Formula, Space group, Method, Result
La₂BiTe, No. 67, PET-MAD-S 1.6 (machine-learned potential), VRH shear modulus G 21.34 GPa; aggregate Young's modulus Y (VRH) 55.72 GPa; polycrystalline Poisson's ratio ν (Hill average) 0.305; aggregate compressional wave velocity V_P 3.254 km/s; polycrystalline transverse sound velocity 1.723 km/s; elastic Debye temperature θ_D 174.5 K
Fe₃Ni₄, No. 146, MACE-MPA-0 (machine-learned potential), VRH shear modulus G 77.35 GPa; aggregate Young's modulus Y (VRH) 202.3 GPa; C11 310.0 GPa; C12 118.9 GPa; C13 98.95 GPa; C33 326.5 GPa
Mn₄HgGaC₂, No. 187, MACE-MPA-0 (machine-learned potential), VRH shear modulus G 71.17 GPa; aggregate Young's modulus Y (VRH) 178.6 GPa; C11 248.0 GPa; C12 80.71 GPa; C13 63.77 GPa; C33 191.8 GPa
Ta₅Mn₄Rh, No. 123, MACE-MPA-0 (machine-learned potential), VRH shear modulus G 82.98 GPa; aggregate Young's modulus Y (VRH) 222.4 GPa; C11 378.5 GPa; C12 160.1 GPa; C13 194.4 GPa; C33 261.0 GPa
K2TlInSb2, Cm, r²SCAN, VRH shear modulus G 7.85 GPa; aggregate Young's modulus Y (VRH) 20.78 GPa; polycrystalline Poisson's ratio ν (Hill average) 0.324; aggregate compressional wave velocity V_P 2.520 km/s; polycrystalline transverse sound velocity 1.285 km/s
Ga₃Al₃P₄Sb₂, No. 156, PBEsol+SOC, VRH shear modulus G 37.44 GPa; aggregate Young's modulus Y (VRH) 95.05 GPa; C11 121.7 GPa; C12 44.99 GPa; C13 35.66 GPa; C33 143.0 GPa
Fe₅Ga₄Si, No. 123, PET-OMat-S (machine-learned potential), VRH shear modulus G 68.76 GPa; aggregate Young's modulus Y (VRH) 182.3 GPa; C11 242.2 GPa; C12 151.1 GPa; C13 147.8 GPa; C33 202.6 GPa
Pt3PdNi4, Pmm2, MACE-MPA-0 (machine-learned potential), VRH shear modulus G 69.43 GPa; aggregate Young's modulus Y (VRH) 187.7 GPa; polycrystalline Poisson's ratio ν (Hill average) 0.352; aggregate compressional wave velocity V_P 4.607 km/s; polycrystalline transverse sound velocity 2.204 km/s; elastic Debye temperature θ_D 310.2 K